r2SCAN gives CrP2O8 (#15) (at 600 kelvin) a lattice thermal conductivity of 3.1 W/(m K), an isotopically pure lattice thermal conductivity of 3.1 W/(m K), a lattice thermal conductivity in 100 nm grains of 2.8 W/(m K), a lattice thermal diffusivity of 1.1 mm²/s, an isochoric heat capacity of 2.77 MJ/(m³ K) and a heat capacity weighted anharmonic linewidth percent of frequency of 3.6.

r2SCAN predicts that YAB (yttrium aluminium borate) (#155) (at 600 kelvin) has a lattice thermal conductivity (a) of 5.2 W/(m K), a lattice thermal conductivity (b) of 5.2 W/(m K) and a lattice thermal conductivity (c) of 5.0 W/(m K).

r2SCAN predicts that the bismuth indium tantalum oxide BiIn2TaO8 (#65) (at 300 kelvin) has a lattice thermal conductivity (a) of 12 W/(m K), a lattice thermal conductivity (b) of 8.5 W/(m K) and a lattice thermal conductivity (c) of 16 W/(m K).

r2SCAN gives CuZnP2O7 (#2) (at 300 kelvin) a lattice thermal conductivity (a) of 5.4 W/(m K), a lattice thermal conductivity (b) of 5.5 W/(m K) and a lattice thermal conductivity (c) of 3.2 W/(m K).

r2SCAN+rVV10 predicts that Ba4SiP4 (#218) (at 600 kelvin) has a lattice thermal conductivity of 1.3 W/(m K), an isotopically pure lattice thermal conductivity of 1.3 W/(m K), a lattice thermal conductivity in 100 nm grains of 0.89 W/(m K), a lattice thermal diffusivity of 0.95 mm²/s, an isochoric heat capacity of 1.33 MJ/(m³ K) and a heat capacity weighted anharmonic linewidth percent of frequency of 5.6.

r2SCAN predicts that Cu2MnGaSe4 (I-4) (at 300 K) (remark: metallic, and in good metals electrons carry most of the heat; the lattice part leaves out scattering by electrons, so may be too high) has a lattice thermal conductivity (a) of 7.7 W/(m K), a lattice thermal conductivity (b) of 7.7 W/(m K) and a lattice thermal conductivity (c) of 8.2 W/(m K).

r2SCAN+rVV10 gives the barium lutetium telluride BaLu2Te4 (#62) (at 600 kelvin) a lattice thermal conductivity of 0.96 W/(m K), an isotopically pure lattice thermal conductivity of 0.96 W/(m K), a lattice thermal conductivity in 100 nm grains of 0.80 W/(m K), a lattice thermal diffusivity of 0.79 mm²/s, an isochoric heat capacity of 1.22 MJ/(m³ K) and a heat capacity weighted anharmonic linewidth percent of frequency of 2.7.

r2SCAN+U predicts that the silver nickel fluoride AgNiF3 (#63) (at 300 kelvin) has a lattice thermal conductivity of 3.0 W/(m K), an isotopically pure lattice thermal conductivity of 3.0 W/(m K), a lattice thermal conductivity in 100 nm grains of 2.6 W/(m K), a lattice thermal diffusivity of 0.99 mm²/s, an isochoric heat capacity of 3.03 MJ/(m³ K) and a heat capacity weighted anharmonic linewidth percent of frequency of 3.9.

r2SCAN gives the iron cobalt germanide Fe2CoGe (#216) (at 600 kelvin) (remark: metallic, and in good metals electrons carry most of the heat; by PBEsol, their part is 56 W/(m K) at 300 K; the lattice part leaves out scattering by electrons, so may be too high) a lattice thermal conductivity of 7.9 W/(m K), an isotopically pure lattice thermal conductivity of 8.0 W/(m K), a lattice thermal conductivity in 100 nm grains of 7.1 W/(m K), a lattice thermal diffusivity of 2.3 mm²/s, an isochoric heat capacity of 3.51 MJ/(m³ K) and a heat capacity weighted anharmonic linewidth percent of frequency of 1.9.

r2SCAN+rVV10 predicts that Sc3SbTe3 (I4132) (at 600 K) has a lattice thermal conductivity of 2.3 W/(m K), an isotopically pure lattice thermal conductivity of 2.4 W/(m K), a lattice thermal conductivity in 100 nm grains of 1.7 W/(m K), a lattice thermal diffusivity of 1.6 mm²/s, an isochoric heat capacity of 1.44 MJ/(m³ K) and a heat capacity weighted anharmonic linewidth percent of frequency of 2.6.

r2SCAN+rVV10 predicts that the sodium neodymium selenide NaNdSe2 (#166) (at 300 kelvin) has a lattice thermal conductivity of 3.5 W/(m K), an isotopically pure lattice thermal conductivity of 3.6 W/(m K), a lattice thermal conductivity in 100 nm grains of 2.8 W/(m K), a lattice thermal diffusivity of 2.4 mm²/s, an isochoric heat capacity of 1.49 MJ/(m³ K) and a heat capacity weighted anharmonic linewidth percent of frequency of 1.9.

r2SCAN gives Ba2CaB6O12 (R-3) (at 300 K) a lattice thermal conductivity (a) of 2.1 W/(m K), a lattice thermal conductivity (b) of 2.1 W/(m K) and a lattice thermal conductivity (c) of 1.9 W/(m K).

r2SCAN predicts that InHfSbO6 (#163) (at 600 kelvin) has a lattice thermal conductivity (a) of 4.8 W/(m K), a lattice thermal conductivity (b) of 4.8 W/(m K) and a lattice thermal conductivity (c) of 4.1 W/(m K).

r2SCAN+U predicts that VP2O7 (#15) (at 300 kelvin) has a lattice thermal conductivity (a) of 7.2 W/(m K), a lattice thermal conductivity (b) of 6.3 W/(m K) and a lattice thermal conductivity (c) of 7.5 W/(m K).

r2SCAN+rVV10 gives the barium strontium telluride BaSr3Te4 (#221) (at 600 kelvin) a lattice thermal conductivity of 3.3 W/(m K), an isotopically pure lattice thermal conductivity of 3.4 W/(m K), a lattice thermal conductivity in 100 nm grains of 2.4 W/(m K), a lattice thermal diffusivity of 3.1 mm²/s, an isochoric heat capacity of 1.07 MJ/(m³ K) and a heat capacity weighted anharmonic linewidth percent of frequency of 2.9.

r2SCAN gives the lithium barium zirconium fluoride LiBaZr2F11 (#87) (at 300 kelvin) a lattice thermal conductivity of 2.1 W/(m K), an isotopically pure lattice thermal conductivity of 2.1 W/(m K), a lattice thermal conductivity in 100 nm grains of 1.8 W/(m K), a lattice thermal diffusivity of 0.75 mm²/s, an isochoric heat capacity of 2.76 MJ/(m³ K) and a heat capacity weighted anharmonic linewidth percent of frequency of 4.0.

r2SCAN+rVV10 gives the barium calcium magnesium phosphide BaCaMgP2 (#36) (at 300 kelvin) a lattice thermal conductivity (a) of 3.9 W/(m K), a lattice thermal conductivity (b) of 2.2 W/(m K) and a lattice thermal conductivity (c) of 2.7 W/(m K).

r2SCAN gives the zinc phosphide ZnP (#2) (at 600 kelvin) a lattice thermal conductivity (a) of 3.2 W/(m K), a lattice thermal conductivity (b) of 3.8 W/(m K) and a lattice thermal conductivity (c) of 1.6 W/(m K).

r2SCAN gives monoclinic wolframite-type cupric tungstate (#13) (at 300 kelvin) a lattice thermal conductivity of 7.2 W/(m K), an isotopically pure lattice thermal conductivity of 7.3 W/(m K), a lattice thermal conductivity in 100 nm grains of 4.9 W/(m K), a lattice thermal diffusivity of 2.5 mm²/s, an isochoric heat capacity of 2.84 MJ/(m³ K) and a heat capacity weighted anharmonic linewidth percent of frequency of 1.8.

r2SCAN predicts that BaAl2GeS6 (#1) (at 600 kelvin) has a lattice thermal conductivity of 0.61 W/(m K), an isotopically pure lattice thermal conductivity of 0.61 W/(m K), a lattice thermal conductivity in 100 nm grains of 0.57 W/(m K), a lattice thermal diffusivity of 0.36 mm²/s, an isochoric heat capacity of 1.69 MJ/(m³ K) and a heat capacity weighted anharmonic linewidth percent of frequency of 5.7.

r2SCAN+U gives maricite-type sodium iron(II) phosphate (at 600 kelvin) a lattice thermal conductivity (a) of 1.6 W/(m K), a lattice thermal conductivity (b) of 2.5 W/(m K) and a lattice thermal conductivity (c) of 2.0 W/(m K).

r2SCAN gives zircon-type gadolinium orthovanadate (at 600 kelvin) a lattice thermal conductivity (a) of 3.7 W/(m K), a lattice thermal conductivity (b) of 3.7 W/(m K) and a lattice thermal conductivity (c) of 4.7 W/(m K).

r2SCAN predicts that Ba4MgSi2N6 (#70) (at 600 kelvin) has a lattice thermal conductivity (a) of 3.1 W/(m K), a lattice thermal conductivity (b) of 0.82 W/(m K) and a lattice thermal conductivity (c) of 1.2 W/(m K).

r2SCAN+U gives LiFe5O8 (P4332) (at 300 K) a lattice thermal conductivity of 13 W/(m K), an isotopically pure lattice thermal conductivity of 13 W/(m K), a lattice thermal conductivity in 100 nm grains of 5.3 W/(m K), a lattice thermal diffusivity of 4.4 mm²/s, an isochoric heat capacity of 3.05 MJ/(m³ K) and a heat capacity weighted anharmonic linewidth percent of frequency of 2.0.